Calculated properties

At the r²SCAN level, ZnAlON (Pmc21) shows a Frohlich parameter (hole) of 1.8 and a dimensionless Fröhlich coupling strength for conduction electrons of 0.93.
According to r²SCAN, rhombohedral Cu3TaSe3S (No. 160) has a maximum phonon wavenumber of 411 cm⁻¹, a maximum ωLO(Γ) of 411 cm⁻¹, a mean phonon frequency of 165 cm⁻¹, a Debye characteristic temperature from the first moment of the phonon spectrum of 317 K, a widest phononic band gap of 115 cm⁻¹ and a phonon zero-point energy EZP of 30.8 meV per atom.
At the r²SCAN level, CuAlCl4 (P-42c) shows a Cu-projected mean phonon frequency of 89 cm⁻¹, an Al-projected mean phonon frequency of 360 cm⁻¹ and a Cl-projected mean phonon frequency of 180 cm⁻¹.
At the r²SCAN+U and HSE06 level, inverse spinel nickel aluminate (No. 74) shows a strongest IR peak position of 439 cm⁻¹, a maximum IR mode intensity of 876 km/mol, a total infrared absorption intensity of 4897 km/mol and a maximum polar LO phonon wavenumber of 870 cm⁻¹.
At the r²SCAN+rVV10 level, triclinic Er6CoBr10 (No. 2) (remark: may be too low, without LO-TO splitting) shows a maximum phonon wavenumber of 279 cm⁻¹.
At the r²SCAN+rVV10 level, orthorhombic palladium disulfide (No. 61) (at 600 kelvin) shows a median group speed of heat-carrying modes in the direction of best heat conduction of 2.9 km s⁻¹ and a median lifetime of phonons carrying heat along the best-conducting direction of 11 ps.
According to r²SCAN+rVV10, monoclinic C12H8CoN10 (No. 12) (remark: has imaginary modes; without LO-TO splitting) has a highest optical phonon frequency at Γ of 3252 cm⁻¹.
According to r²SCAN and PBEsol+U, cubic GaMo4Te4Se4 (No. 216) has a static dielectric constant κ of 14.9.
At the r²SCAN level, orthorhombic SrPdO3 (No. 63) (at 600 kelvin) shows a cubic force at classical thermal amplitudes (% of harmonic) of 20, a percent 4-phonon contribution to τ⁻¹ of heat-carrying phonons of 9 and a percentage contribution of tunneling to thermal conductivity of 3.
At the r²SCAN level, orthorhombic Y3TaO7 (No. 20) shows an αa (300 K) of -6.2 ×10⁻⁶ K⁻¹, a linear thermal expansion coefficient αb at 300 K of 6.3 ×10⁻⁶ K⁻¹ and a c-axis CTE at 300 K of 12.5 ×10⁻⁶ K⁻¹.
At the r²SCAN level, triclinic PtSi3As2 (No. 1) (at 600 kelvin) shows a cutoff frequency for 50% of the phonon heat transport in 100 nm grains of 75 cm⁻¹ and a cutoff frequency for 90% of the phonon heat transport in 100 nm grains of 119 cm⁻¹.
According to r²SCAN+rVV10, tetragonal aluminum thiophosphate (No. 112) (at 600 kelvin) has a cutoff frequency for 50% of the phonon heat transport of 194 cm⁻¹ and a cutoff frequency for 90% of the phonon heat transport of 325 cm⁻¹.
At the r²SCAN + spin-orbit coupling level, holes in triclinic NaC3H2O3N3·H2O (No. 2) (remark: The holes are so heavy that they may hop rather than move in bands, which the calculation assumes) shows a Seebeck coefficient (1e+18 cm⁻³ doping, 300 K) of 783 μV K⁻¹, a Seebeck coefficient (1e+19 cm⁻³ doping, 300 K) of 584 μV K⁻¹, a Seebeck coefficient (1e+20 cm⁻³ doping, 300 K) of 386 μV K⁻¹ and a Seebeck coefficient (1e+21 cm⁻³ doping, 300 K) of 188 μV K⁻¹.
At the r²SCAN level, tetragonal CsAs4F13 (No. 82) shows a powder SHG coefficient of 0.56 pm/V, a maximum SHG coefficient d for parallel pump and harmonic polarizations of 0.76 pm/V and a Miller's delta of 0.271 pm/V.
At the HSE06 + spin-orbit coupling level, holes in orthorhombic In3VO7 (No. 63) shows a largest ratio of power factor to scattering time at 300 K of 19 ×10¹⁰ W/(m K² s), a largest ratio of power factor to scattering time at 600 K of 33 ×10¹⁰ W/(m K² s) and a largest ratio of power factor to scattering time at 900 K of 37 ×10¹⁰ W/(m K² s).
According to r²SCAN and r²SCAN+rVV10, rhombohedral ordered Cd0.8Zn0.2Te (No. 160) (remark: signs depend on the cell's orientation) has an electronic contribution to the electro-optic coefficient r33 of 5.87 pm/V, an electronic contribution to the electro-optic coefficient r22 of -3.72 pm/V, an electronic contribution to the electro-optic coefficient r51 of -2.52 pm/V and an electronic contribution to the electro-optic coefficient r13 of -2.53 pm/V.